DFT results

one Pb atom on free-standing pristine monolayer 1T-HfSe2, where it lands, in a periodic sheet of 48 atoms | HSE06+rVV10 on r2SCAN+rVV10 geometries (remark: the spin state depends on the k-mesh) | highest occupied molecular orbital (HOMO) energy with respect to the vacuum on the atom's side of the sheet: -4.46 eV | E<sub>LUMO</sub> vs. vacuum level on the side with the atom: -4.23 eV
one In atom on free-standing monolayer GaS with one S vacancy in the upper face, where it lands from above, in a periodic sheet of 63 atoms | r2SCAN+rVV10 | highest occupied molecular orbital (HOMO) energy with respect to the vacuum on the atom's side of the sheet: -4.92 eV | E<sub>LUMO</sub> vs. vacuum level on the side with the atom: -4.21 eV
one Al atom on a suspended 1H-MoS<sub>2</sub> monolayer having a single upper-face S vacancy, with 6% biaxial tensile strain, where it lands from above, in a periodic sheet of 80 atoms | r2SCAN+rVV10 | highest occupied molecular orbital (HOMO) energy with respect to the vacuum on the atom's side of the sheet: -5.68 eV | E<sub>LUMO</sub> vs. vacuum level on the side with the atom: -5.57 eV
one Pd atom on free-standing monolayer h-BN with a 21.8° tilt boundary of pentagons and heptagons, with B-B bonds, where it lands from above, in a periodic sheet of 96 atoms | HSE06+rVV10 on r2SCAN+rVV10 geometries (remark: the cell has a second, opposite boundary) | highest occupied molecular orbital (HOMO) energy with respect to the vacuum on the atom's side of the sheet: -5.17 eV | E<sub>LUMO</sub> vs. vacuum level on the side with the atom: -2.34 eV